DFT results

protolytic elimination of HF from Rh(NH$_{2}$)F$_{5}$ + NH$_{3}$ to form Rh(NH$_{2}$)$_{2}$F$_{4}$ in the gas phase by ωB97M-V//ωB97X-D3(BJ) -> Eckart tunneling correction at the highest TS on the quartet (S = 3/2) path, 100 °C 1, Eckart tunneling correction at the highest TS on the quartet (S = 3/2) path, 200 °C 1, Eckart tunneling correction at the highest TS on the quartet (S = 3/2) path, 300 °C 1, Eckart tunneling correction at the highest TS on the quartet (S = 3/2) path, 400 °C 1
gas-phase ligand-exchange reaction SnCl$_{2}$ + SiH(CH$_{3}$)$_{3}$ → SnHCl + SiCl(CH$_{3}$)$_{3}$ by ωB97M-V//ωB97X-D3(BJ) -> Eckart tunnelling correction κ for the highest-energy TS at 100 °C 1, Eckart tunnelling correction κ for the highest-energy TS at 200 °C 1, Eckart tunnelling correction κ for the highest-energy TS at 300 °C 1, Eckart tunnelling correction κ for the highest-energy TS at 400 °C 1
the gas-phase protolysis Mo(CH3O)F5 + CH3OH → Mo(CH3O)2F4 + HF by ωB97M-V//ωB97X-D3(BJ) -> Eckart tunnelling correction κ for the highest-energy TS at 100 °C 1.1, Eckart tunnelling correction κ for the highest-energy TS at 200 °C 1, Eckart tunnelling correction κ for the highest-energy TS at 300 °C 1, Eckart tunnelling correction κ for the highest-energy TS at 400 °C 1
gas-phase oxidative-addition pathway from RhH(PF$_{3}$)$_{3}$ + H$_{2}$O to RhH$_{2}$(OH)(PF$_{3}$)$_{3}$ by ωB97M-V//ωB97X-D3(BJ) -> Eckart tunnelling correction κ for the highest-energy TS at 100 °C 2.8, Eckart tunnelling correction κ for the highest-energy TS at 200 °C 1.8, Eckart tunnelling correction κ for the highest-energy TS at 300 °C 1.5, Eckart tunnelling correction κ for the highest-energy TS at 400 °C 1.3
gas-phase abstraction Ru(cymene)(tmm) + F → Ru(cyclo[C(C(CH3)2)CHCHC(CH3)CHCH])(tmm) + HF, cymene: p-cymene, tmm: trimethylenemethane by ωB97M-V//ωB97X-D3(BJ) -> Eckart tunnelling correction κ for the highest-energy TS at 100 °C 1, Eckart tunnelling correction κ for the highest-energy TS at 200 °C 1, Eckart tunnelling correction κ for the highest-energy TS at 300 °C 1, Eckart tunnelling correction κ for the highest-energy TS at 400 °C 1
gas-phase addition Mo((CH3)3CN)2Cl2 + CH3OH → Mo((CH3)3CNH)((CH3)3CN)(CH3O)Cl2 by ωB97M-V//ωB97X-D3(BJ) -> Eckart tunnelling correction κ for the highest-energy TS at 100 °C 4.5, Eckart tunnelling correction κ for the highest-energy TS at 200 °C 2.4, Eckart tunnelling correction κ for the highest-energy TS at 300 °C 1.8, Eckart tunnelling correction κ for the highest-energy TS at 400 °C 1.5
the gas-phase protolysis Ta(CH3)(NH2)2Cl2 + NH3 → Ta(NH2)3Cl2 + CH4 by ωB97M-V//ωB97X-D3(BJ) -> Eckart tunnelling correction κ for the highest-energy TS at 100 °C 4.3, Eckart tunnelling correction κ for the highest-energy TS at 200 °C 2.3, Eckart tunnelling correction κ for the highest-energy TS at 300 °C 1.8, Eckart tunnelling correction κ for the highest-energy TS at 400 °C 1.5
the gas-phase abstraction WOF4 + GeH3 → WOF3 + GeH3F by ωB97M-V//ωB97X-D3(BJ) -> Eckart tunnelling correction κ for the highest-energy TS at 100 °C 1.3, Eckart tunnelling correction κ for the highest-energy TS at 200 °C 1.2, Eckart tunnelling correction κ for the highest-energy TS at 300 °C 1.1, Eckart tunnelling correction κ for the highest-energy TS at 400 °C 1.1
the gas-phase ligand exchange WH2Cp2 + SiH2I2 → WHCp2I + SiH3I by ωB97M-V//ωB97X-D3(BJ) -> Eckart tunnelling correction κ for the highest-energy TS at 100 °C 1, Eckart tunnelling correction κ for the highest-energy TS at 200 °C 1, Eckart tunnelling correction κ for the highest-energy TS at 300 °C 1, Eckart tunnelling correction κ for the highest-energy TS at 400 °C 1
the gas-phase reaction Ru(C2H5)Cp(CO) + Si(NH2)(OSiH3)3 → RuH(NHSi(OSiH3)3)(C2H5)Cp(CO), second reactant: a molecular model of an amino group on oxide; surface modeled: silicon oxynitride by ωB97M-V//ωB97X-D3(BJ) -> Eckart tunnelling correction κ for the highest-energy TS at 100 °C 1.8, Eckart tunnelling correction κ for the highest-energy TS at 200 °C 1.4, Eckart tunnelling correction κ for the highest-energy TS at 300 °C 1.3, Eckart tunnelling correction κ for the highest-energy TS at 400 °C 1.2
protolytic elimination of HCl from Nb(CH$_{3}$)$_{3}$Cl$_{2}$ + CH$_{3}$OH to form Nb(CH$_{3}$O)(CH$_{3}$)$_{3}$Cl in the gas phase by ωB97M-V//ωB97X-D3(BJ) -> Eckart tunnelling correction κ for the highest-energy TS at 100 °C 1.4, Eckart tunnelling correction κ for the highest-energy TS at 200 °C 1.2, Eckart tunnelling correction κ for the highest-energy TS at 300 °C 1.2, Eckart tunnelling correction κ for the highest-energy TS at 400 °C 1.1
the gas-phase abstraction BCl3 + GeH3 → BCl2 + GeH3Cl by ωB97M-V//ωB97X-D3(BJ) -> Eckart tunnelling correction κ for the highest-energy TS at 100 °C 1, Eckart tunnelling correction κ for the highest-energy TS at 200 °C 1, Eckart tunnelling correction κ for the highest-energy TS at 300 °C 1, Eckart tunnelling correction κ for the highest-energy TS at 400 °C 1